Calculated properties

When La4CuGaO8 (space group C2/m) is calculated with PBEsol (remark: doubtful), the direction-averaged hole mass mh (harmonic mean) is 1.184 m₀. When TiBi₂AlO₆ (space group R3, #146) is calculated with PW91, the average volume per atom is 12 Å3/atom. We ran PBE on a two-dimensional structure of NbWS₄ and found that its DOS within ~0.2 eV of EF is 0.453 states/eV per atom. When Pt (space group Fm3̄m, #225) is calculated with WC, the DOS within ~0.2 eV of EF is 1.864 states/eV per atom and the mean Fermi speed is 4.157 10⁵ m/s.